DFT results

At the rev-vdW-DF2 level, a single nickel solute atom on a substitutional site 1.4 Å below the (100) surface of molybdenum shows a signed vertical distance of Ni above the clean slab's top atoms of -1.90 angstrom, an off-centre displacement of the nickel atom of 0.47 angstrom, a shortest Ni–Mo distance of 2.51 angstrom, a partial charge on Ni from Bader analysis of -0.50 e and a Δr_max (host atoms) of 0.77 angstrom.